Simulation summary

monoclinic Rb2BiNpTe4 (space group #10) was studied in r2SCAN+rVV10, where its Bi–Te nearest-neighbor distance equals 3.17 Å, its Np–Te nearest-neighbor distance equals 3.17 Å and its Rb–Te nearest-neighbor distance equals 3.63 Å. Within r2SCAN+rVV10, BaPuCl6 (space group R-3) is found to have a Pu–Cl nearest-neighbor distance of 2.60 Å and a Ba–Cl nearest-neighbor distance of 3.08 Å. tetragonal Pd2AuAl2 (space group #127) was studied in r2SCAN, where its Pd–Al nearest-neighbor distance equals 2.54 Å and its Pd–Au nearest-neighbor distance equals 2.82 Å. Within r2SCAN, PbNp2O8 (space group C2/m) is found to have a Np–O nearest-neighbor distance of 1.80 Å and a Pb–O nearest-neighbor distance of 2.49 Å. triclinic La2GdAuO6 (space group #2) was studied in r2SCAN, where its Au–O nearest-neighbor distance equals 2.01 Å, its Gd–O nearest-neighbor distance equals 2.33 Å and its La–O nearest-neighbor distance equals 2.36 Å. Within r2SCAN, monoclinic CaAsP (space group #5) is found to have a shortest P–P bond length of 2.22 Å, an As–P nearest-neighbor distance of 2.38 Å, a Ca–P nearest-neighbor distance of 2.96 Å and a Ca–As nearest-neighbor distance of 3.01 Å. SrPt2SbAs (space group P4/nmm) was studied in r2SCAN, where its Pt–As nearest-neighbor distance equals 2.54 Å, its Pt–Sb nearest-neighbor distance equals 2.65 Å and its Sr–As nearest-neighbor distance equals 3.36 Å. tetragonal YCoRh2B (space group #123) was studied in r2SCAN, where its Co–B nearest-neighbor distance equals 2.00 Å, its Rh–B nearest-neighbor distance equals 2.09 Å and its Y–Rh nearest-neighbor distance equals 2.89 Å. Within r2SCAN+rVV10, monoclinic Ba2CaLaS4 (space group #10) is found to have a Ca–S nearest-neighbor distance of 2.91 Å, a La–S nearest-neighbor distance of 2.93 Å and a Ba–S nearest-neighbor distance of 3.14 Å. Within r2SCAN, tetragonal Sc12MgIn3 (space group #123) is found to have a Sc–In nearest-neighbor distance of 3.19 Å, a shortest Sc–Sc bond length of 3.20 Å and a Sc–Mg nearest-neighbor distance of 3.21 Å. monoclinic GdScBr6 (space group #5) was studied in r2SCAN+rVV10, where its Sc–Br nearest-neighbor distance equals 2.65 Å and its Gd–Br nearest-neighbor distance equals 2.81 Å. In2Ga5 (space group C2/m) was studied in r2SCAN, where its shortest Ga–Ga bond length equals 2.57 Å and its In–Ga nearest-neighbor distance equals 2.91 Å. Within r2SCAN+rVV10, triclinic Ag2PbRhCl8 (space group #2) is found to have a Rh–Cl nearest-neighbor distance of 2.35 Å, an Ag–Cl nearest-neighbor distance of 2.49 Å and a Pb–Cl nearest-neighbor distance of 2.76 Å. rhombohedral Sc7RhCl12 (space group #148) was studied in r2SCAN, where its Sc–Rh nearest-neighbor distance equals 2.49 Å and its Sc–Cl nearest-neighbor distance equals 2.57 Å. Within r2SCAN, hexagonal Tm2Fe12P7 (space group #174) is found to have a Fe–P nearest-neighbor distance of 2.18 Å and a Tm–P nearest-neighbor distance of 2.81 Å. Within r2SCAN, Sr2Ir3Sn5 (space group Ibam) is found to have an Ir–Sn nearest-neighbor distance of 2.60 Å and a Sr–Sn nearest-neighbor distance of 3.24 Å. orthorhombic Ba2AlBi2 (space group #72) was studied in r2SCAN+rVV10, where its Al–Bi nearest-neighbor distance equals 2.90 Å and its Ba–Al nearest-neighbor distance equals 3.47 Å. orthorhombic Ca3Pd3In (space group #63) was studied in r2SCAN, where its shortest Pd–Pd bond length equals 2.69 Å, its Pd–In nearest-neighbor distance equals 2.70 Å and its Ca–Pd nearest-neighbor distance equals 3.04 Å. KCa(NH2)3 (space group P21/c) was studied in r2SCAN, where its N–H nearest-neighbor distance equals 1.02 Å, its Ca–N nearest-neighbor distance equals 2.45 Å and its K–N nearest-neighbor distance equals 2.87 Å. trigonal Ag2Cr2TiSe6 (space group #162) was studied in r2SCAN, where its Ti–Se nearest-neighbor distance equals 2.56 Å, its Cr–Se nearest-neighbor distance equals 2.57 Å and its Ag–Se nearest-neighbor distance equals 2.83 Å. Within r2SCAN+rVV10, Sr3Ce2UP6 (space group C2/m) is found to have a U–P nearest-neighbor distance of 2.77 Å, a Ce–P nearest-neighbor distance of 2.89 Å and a Sr–P nearest-neighbor distance of 3.07 Å. rhombohedral TlYGa2I6 (space group #146) was studied in r2SCAN+rVV10, where its Y–I nearest-neighbor distance equals 3.01 Å, its Ga–I nearest-neighbor distance equals 3.16 Å and its Tl–I nearest-neighbor distance equals 3.42 Å. Within r2SCAN, tetragonal MoRhPt2 (space group #119) is found to have a Mo–Pt nearest-neighbor distance of 2.75 Å and a Rh–Pt nearest-neighbor distance of 2.75 Å. Within r2SCAN+rVV10, orthorhombic ZnPd(NH3)4(C2O4)2·4H2O (space group #23) is found to have a H–O nearest-neighbor distance of 0.98 Å, a N–H nearest-neighbor distance of 1.02 Å, a C–O nearest-neighbor distance of 1.24 Å, a Zn–O nearest-neighbor distance of 2.03 Å and a N–Pd nearest-neighbor distance of 2.05 Å. LuAcSe2 (space group R-3m) was studied in r2SCAN+rVV10, where its Lu–Se nearest-neighbor distance equals 2.80 Å and its Ac–Se nearest-neighbor distance equals 3.19 Å. Within r2SCAN+rVV10, monoclinic Rb2TlSb2 (space group #12) is found to have a shortest Sb–Sb bond length of 2.81 Å, a Tl–Sb nearest-neighbor distance of 3.05 Å, a Rb–Sb nearest-neighbor distance of 3.67 Å and a Rb–Tl nearest-neighbor distance of 3.67 Å. Within r2SCAN, orthorhombic SrCa5Mg6 (space group #65) is found to have a Ca–Mg nearest-neighbor distance of 3.41 Å and a Sr–Mg nearest-neighbor distance of 3.51 Å. trigonal Cs3Cd2PuCl9 (space group #164) was studied in r2SCAN+rVV10, where its Cd–Cl nearest-neighbor distance equals 2.62 Å, its Pu–Cl nearest-neighbor distance equals 2.75 Å and its Cs–Cl nearest-neighbor distance equals 3.71 Å. tetragonal MgRh8 (space group #139) was studied in r2SCAN, where its shortest Rh–Rh bond length equals 2.65 Å and its Mg–Rh nearest-neighbor distance equals 2.72 Å. Within r2SCAN, RhPd2Sn4 (space group C2/m) is found to have a Rh–Sn nearest-neighbor distance of 2.66 Å and a Pd–Sn nearest-neighbor distance of 2.70 Å. Within r2SCAN, tetragonal Ca2ZnAl (space group #123) is found to have a Ca–Zn nearest-neighbor distance of 3.15 Å and a Ca–Al nearest-neighbor distance of 3.24 Å. hexagonal Cr12P7 (space group #174) was studied in r2SCAN, where its Cr–P nearest-neighbor distance equals 2.31 Å.